Simulation summary

Task: estimate the DD-RSH-CAM result for Ta_Al in Al3 In1 P4 (space group No. 215) (ordered phase of the alloy).
Answer: minimum Ta–P interatomic distance in charge state +2 2.40 Å, magnitude of the Ta displacement from its lattice site for defect charge +2 0.01 Å, minimum Ta–P interatomic distance in charge state +1 2.42 Å, magnitude of the Ta displacement from its lattice site for defect charge +1 0.01 Å, minimum Ta–P interatomic distance in charge state 0 2.45 Å and magnitude of the Ta displacement from its lattice site for defect charge 0 0.01 Å